hexagonal BN, missing boron atom complexed with a carbon atom occupying a boron lattice site, at the measured lattice, charge -1, spin 1/2, about Cs symmetry, nucleus: B with 3 N at 1.39 to 1.50 Å, 1.39 Å from the atom with the most spin by HSE06 hybrid DFT -> boron-11 quadrupole coupling constant (QCC) 3.25 MHz, EFG asymmetry parameter η 0.49, N↑ − N↓ in the atom's Voronoi cell 0.009 electrons, N_s↑ − N_s↓ in the atom's PAW sphere 0.001 electrons, local p-channel spin population (PAW-sphere projection) 0.002 electrons